compound  symmetry  system  method  remark  result
diamond-cubic germanium  -  Ti(Ge)  DD-RSH-CAM  a further charge may be stable; this method missed its lab check  most positive thermodynamically stable charge state 0.00 e
monoclinic ordered Sc₀.₁₂₅Al₀.₈₇₅N  Cm  Mg(Al), ordered compound, not a random alloy, Wyckoff site 2a, 4 × N at d_avg = 1.91 Å  r2SCAN with HSE06 band edges  a further charge may be stable; this method missed its lab check  most positive thermodynamically stable charge state 0.00 e; minimum stable charge state -1 e